Calculated properties

crystal, space group, case, method, remark, result
bare C54-TiSi2(001), -, "surface Si atom (bonded to H, Si and 4 Ti; level with the adsorbate-free surface's top heavy atom) beside reacted trisilylamine (split into H8NSi3 (on Si and Ti) and H (on Si and Ti)), coverage 0.64 per nm²", r²SCAN on r²SCAN+rVV10 geometries, "the thin slab distorts; the surface is metastable, as it has a lower form; other products may be lower", "Bader charge of Si (ground state) -0.04 e; Bader charge of Si (with the core hole, counting its charge) -0.68 e"
gas-phase ligand-exchange reaction MoOF4 + AlH3 → MoH(O)F3 + AlH2F, -, -, transition-state theory with Eckart tunneling on PW6B95-D3(BJ)//ωB97X-D3(BJ), "not checked against measurements; in ωB97M-V at 300 °C it's limited by collisions, so only an upper bound; overstated, as the saddle lies below the reactants; the pair may be trapped as a complex", "log10 of the rate constant in cm³ molecule⁻¹ s⁻¹ (100 °C, high-pressure limit) -9.4; log10 of the rate constant in cm³ molecule⁻¹ s⁻¹ (200 °C, high-pressure limit) -9.3; log10 of the rate constant in cm³ molecule⁻¹ s⁻¹ (300 °C, high-pressure limit) -9.3; log10 of the rate constant in cm³ molecule⁻¹ s⁻¹ (400 °C, high-pressure limit) -9.2"
gas-phase reaction PtF → Pt + F, -, -, a collision-limit estimate on ωB97M-V//PBE0-D3(BJ), not checked against measurements; spin-orbit coupling is treated only roughly; a ground state's spin is unsure, log10 of an upper bound on the high-pressure rate constant in s⁻¹ (200 °C) -18.6; log10 of an upper bound on the high-pressure rate constant in s⁻¹ (300 °C) -12.6; log10 of an upper bound on the high-pressure rate constant in s⁻¹ (400 °C) -8.5
"initially bare bixbyite In2O3(111), after adsorbing 6.8 HCl per nm²", -, "removal of one surface atom as H2O(g), 1.78 nm² cell", rev-vdW-DF2//r²SCAN+rVV10, "not checked against measurements; a rebuilt layer, which a real surface needn't reach; an upper bound", "removal energy (at the easiest site found, with any ligands taken from the surface) 0.64 eV"
amorphous-phase Si2N2O, -, "one triplet O2 molecule, in the limiting constriction of one cell, whose centre lies 1 Å from the nearest atom of the undistorted network, shortest contact 2.14 Å for O···O", r²SCAN+rVV10, "not checked against measurements; a learned potential made the glass; the search can miss sites where the gas takes an electron or reacts; for the intact gas, which may also react with the glass; the gas reacts beyond the saddle; the gas is partly an ion, which semilocal DFT favours; another electronic state may be lower", "barrier to permeation (highest point of the easiest path through the glass, relative to the free gas) 5.30 eV; barrier to diffusion (highest point of the easiest path through the glass, relative to the lowest site) 5.34 eV; zero-point correction to the barrier to permeation 0.06 eV"
bare Cu(111), -, "C atom (bonded to 2 H and O, and to Cu of the surface) of intact adsorbed HCHO, coverage 1.14 per nm²", r²SCAN ΔSCF on r²SCAN+rVV10 geometries, not checked against measurements, "core-level C 1s binding-energy shift (relative to C bonded to 2 H and O in gaseous HCHO, after adding the adsorbate-free surface's work function) -5.55 eV; initial-state part of the C 1s shift (relative to C bonded to 2 H and O in gaseous HCHO, after adding the adsorbate-free surface's work function) -0.25 eV; final-state (screening) part of the C 1s shift (relative to C bonded to 2 H and O in gaseous HCHO, after adding the adsorbate-free surface's work function) -5.30 eV"
the reaction MoI3* → MoI2* + I* on Mo(111), -, -, r²SCAN+rVV10//rev-vdW-DF2, the same calculation in rev-vdW-DF2 missed its lab check, activation barrier from the adsorbed reactant 0.43 eV
orthorhombic In4NiLa, Cmcm, "after r2SCAN structural relaxation, unit cell with a < c < b", PBEsol + Boltzmann transport with a constant mean free path, the same calculation in r2SCAN missed its lab check, apparent carrier density from the size of the mean Hall coefficient at 295 K 2.70 ×10²² cm⁻³; Hall mobility at 295 K per nm of mean free path 1.20 cm²/(V s)
hexagonal Sn3Ba, P63/mmc, DFT-r2SCAN optimised crystal structure, r²SCAN + spin-orbit coupling + Boltzmann transport with a constant relaxation time, the same calculation in r2SCAN missed its lab check on Hall coefficients for a constant mean free path; so anisotropic that a polycrystal's value can lie far from the mean, ordinary weak-field Hall coefficient at 295 K (negative if electron-like) (field along a) -0.952 ×10⁻¹⁰ m³/C; ordinary weak-field Hall coefficient at 295 K (negative if electron-like) (field along c) -29.9 ×10⁻¹⁰ m³/C; ordinary weak-field Hall coefficient at 295 K (negative if electron-like) (averaged over directions) -10.6 ×10⁻¹⁰ m³/C
"SiOCH, modeled as methylated amorphous SiO2 with 2.8 Si-CH3 and 1.4 OH per nm²", -, "reaction O-H* + Ru(tmm)(CO)3 → O-Ru(CO)3(tmm·H)* (Ru(tmm)(CO)3 = tricarbonyl(trimethylenemethane)ruthenium) at a full inhibitor layer of pivalic acid (bound by tBuCOOH + OH* → C5H9O2* + H2O; 0.7 per nm²), cell footprint 1.45 nm²", ωB97M-V//r²SCAN+rVV10, not checked against measurements; one patch of a glass that a learned potential made; the slab may have a lower form, "transition-state energy (relative to the separated reactants) 1.07 eV; activation barrier (from the adsorbed state) 1.65 eV; shift of the transition-state energy by the inhibitor (inhibited less uninhibited surface, each at its best site) 0.44 eV; reaction energy (from the separated reactants to the adsorbed products) -0.24 eV"
gas-phase dissociation MgH(OMe)⁻ → Mg(OMe) + H⁻, -, -, ωB97M-V//ωB97X-D3(BJ), not checked against measurements, dissociation energy at 0 K 2.39 eV
amorphous HfO2 with 6.7 OH per nm², -, "reaction C6H11* + H2 → C6H12 + H* at a full inhibitor layer of 3-hexyne (bound by hexyne + H* → C6H11*; 2.5 per nm²), 1.19 nm² cell, gas at 10 Pa", transition-state theory on HSE06-D3(BJ)//r²SCAN+rVV10, r2SCAN+rVV10 missed its lab check on layers' densities and losses; a higher saddle may lie on the way; one patch of a glass that a learned potential made; with estimated vibrations, log10 of the rate constant of the reaction from the adsorbed state in s⁻¹ (250 °C) -15.8
tetragonal HfO2 (P42/nmc) whose cation sites are 6.25% Al and 3.12% Ce and whose O sites are 1.56% vacant for charge compensation, -, "stress-free, Hf29Al2CeO63 SQS supercell, one configuration", r²SCAN+rVV10, "the tetragonal cell is distorted, and is tetragonal only on average", density 9.960 g/cm³; effective polar phonon frequency 250 cm-1
"TaF5 on Ir(111) precovered with 0.25 ML O in fcc sites, (2×2) cell", -, associative (non-dissociative) adsorption at 0.98 nm⁻², r²SCAN+rVV10, a bond of the surface opens, shortest bond from adsorbate F to surface Ir 2.09 Å; shortest bond from adsorbate Ta to surface O 1.88 Å; largest change in Ta-F bond length on adsorption 0.246 Å
"Cl atom transfer from adsorbed SiCl3 to the Si-terminated TaSi2(10-12) surface, leaving SiCl2*", -, -, rev-vdW-DF2, -, Cl-Si distance in the transition state (breaking bond) 2.48 Å; magnitude of the transition state's imaginary frequency (rigid slab) 77 cm-1; net Bader charge on the adsorbate in the transition state -0.67 e; zero-point correction to the forward barrier -0.02 eV
bare MgO(100), -, "N atom (bonded to 2 C and Hf, and to Mg of the surface; N-C 1.46 Å, N-Hf 2.07 Å, N-surface Mg 2.42 Å) of intact adsorbed Hf(NMe2)4, coverage 0.71 per nm²", HSE06 ΔSCF on r²SCAN+rVV10 geometries, not checked against measurements, core-level N 1s binding-energy shift (relative to N bonded to 2 C and Hf in gaseous Hf(NMe2)4) -0.18 eV